Computed values

When tetragonal lead fluoride PbF4 (I4/mmm) is calculated with optB86b-vdW, the magnetic moment per atom is 0.0 Bohr magnetons per atom.
Measurements on KF (NaCl structure, Fm-3m) find a Young's modulus of 42.58 GPa (polycrystal, 298 K, Voigt-Reuss-Hill average of single-crystal constants, from single-crystal elastic constants). Measurements on KF (rock salt, Fm-3m) find a shear modulus of 16.88 GPa (298 K, Hill average of single-crystal constants, ultrasonic pulse). When hexagonal potassium fluoride KF (P6_3/mmc) is calculated with r2SCAN meta-GGA, the G is 17 GPa and the elastic modulus (E) is 45 GPa.
We ran G₀W₀@r2SCAN on rhombohedral magnesium beryllium sulfide MgBe2S3 (R3m) and found that its calculated smallest direct gap from G0W0 with spin-orbit coupling is 5.11 eV and its calculated G0W0+SOC direct–fundamental gap difference is 0.66 eV.
When tetragonal platinum thorium selenide Pt2ThSe4 (P4_2/mmc) is calculated with r2SCAN meta-GGA, the B0 is 67 GPa.
We ran DFT (PBEsol) on a hexagonal intermetallic BaHg5(10-10) slab (P6/mmm) and found that its γ_surf is 0.5 J/m2.
We ran r2SCAN meta-GGA on MgZr2N3 (I41/amd) and found that its energy width ΔE of the transparent range above the lowest plasmon resonance is 0.11 eV, its hyperbolic bandwidth is 0.00 eV, its chroma C* is 25, its lightness L* is 42, its color coordinate a* is 24 and its CIELAB b* is -7.
When tetragonal lithium calcium lanthanum telluride Li12Ca2La2Te3 (P4/nmm) is calculated with DFT (PBEsol), the B0 is 24 GPa.
We ran r2SCAN meta-GGA on rhombohedral Ta3Al5La2Sr6O24 (R-3m) and found that its average volume per atom is 12 Å³/atom.